Calculated properties

* Cu substituting for Al at the Σ5 (310)[001] symmetric tilt grain boundary in RhAl with the CsCl structure, substituting on the most compressed Al site, one solute atom per 0.84 nm²: DFT (r2SCAN) (remark: not checked against measurements) segregation energy from a substitutional site in bulk RhAl (negative if bound) 0.65 eV